hydroxylated α-cristobalite SiO2(101) (single silanols, 4.9 OH/nm²), Zr atom (in C6H17N2OZr; bonded to 2 N and O, and to 2 O of the surface) of the adsorbed product of the step O-Zr(NEtMe)3* + H2O → O-Zr(NEtMe)2(OH)* + HNEtMe (earlier: Zr(NEtMe)4 binds at O-H and loses NEtMe as HNEtMe), coverage 0.61 per nm² by r²SCAN+rVV10 (remark: the product may have lower forms) => minimum Zr–N bond length 2.03 Å, longest Zr–N bond 2.05 Å, d_Zr-O 2.03 Å, shortest Zr–O_surf bond distance 2.00 Å, longest Zr–O bond length to the surface 2.58 Å, height above the topmost non-hydrogen atom of the adsorbate-free surface 1.4 Å
clean Si(100)-p(2×2) with buckled dimers, Zr atom (bonded to 4 N, and to 2 Si of the surface) of intact adsorbed Zr(NMe2)4, coverage 0.85 per nm² by r²SCAN+rVV10 => minimum Zr–N bond length 2.07 Å, longest Zr–N bond 2.38 Å, shortest Zr–Si_surf bond distance 3.03 Å, longest Zr–Si bond length to the surface 3.04 Å, height above the topmost non-hydrogen atom of the adsorbate-free surface 2.0 Å
hydroxyl-terminated α-Al2O3(0001) at a bridging OH coverage of 15.3 nm⁻², Zr atom (bonded to 4 N, and to O of the surface) of intact adsorbed Zr(NMe2)4, coverage 0.73 per nm² by r²SCAN+rVV10 => minimum Zr–N bond length 2.09 Å, longest Zr–N bond 2.13 Å, adsorbate–substrate bond distance d(Zr–O) 2.49 Å, height above the topmost non-hydrogen atom of the adsorbate-free surface 2.6 Å
bare (0001)-oriented ruthenium surface, Zr atom (bonded to 4 N, and to Ru of the surface) of intact adsorbed Zr(NMe2)4, coverage 0.99 per nm² by r²SCAN+rVV10 => minimum Zr–N bond length 2.11 Å, longest Zr–N bond 2.17 Å, adsorbate–substrate bond distance d(Zr–Ru) 2.86 Å, height above the topmost non-hydrogen atom of the adsorbate-free surface 2.5 Å
bare (110)-oriented molybdenum surface, Zr atom (bonded to 4 N) of intact adsorbed Zr(NMe2)4, coverage 0.89 per nm² by r²SCAN+rVV10 => minimum Zr–N bond length 2.09 Å, longest Zr–N bond 2.22 Å, height above the topmost non-hydrogen atom of the adsorbate-free surface 2.7 Å
amorphous InGaZnO4 with 6.9 OH groups/nm², Zr atom (in C11H24N3Zr; bonded to 3 N and 5 C, and to O of the surface) of reacted ZrCp(NMe2)3 (turned into C11H24N3Zr (with H from the slab, on Ga and O)), coverage 0.86 per nm² by r²SCAN+rVV10 (remark: one small patch, and a learned potential made the glass; the surface is metastable, as it has a lower form; other products may be lower) => minimum Zr–N bond length 2.09 Å, longest Zr–N bond 2.33 Å, minimum Zr–C bond length 2.50 Å, longest Zr–C bond 2.52 Å, adsorbate–substrate bond distance d(Zr–O) 2.12 Å, height above the topmost non-hydrogen atom of the adsorbate-free surface 1.5 Å
hydroxylated m-HfO2(-111) slab with 2.3 singly coordinated and 2.3 bridge-bonded OH groups per nm² of surface, Zr atom (in C6H18N3Zr; bonded to 3 N, and to 2 O of the surface) of the adsorbed product of the step O-H* + Zr(NMe2)4 → O-Zr(NMe2)3* + HNMe2, coverage 0.76 per nm² by r²SCAN+rVV10 (remark: the product may have lower forms) => minimum Zr–N bond length 2.08 Å, longest Zr–N bond 2.22 Å, shortest Zr–O_surf bond distance 1.93 Å, longest Zr–O bond length to the surface 2.22 Å, height above the topmost non-hydrogen atom of the adsorbate-free surface 0.9 Å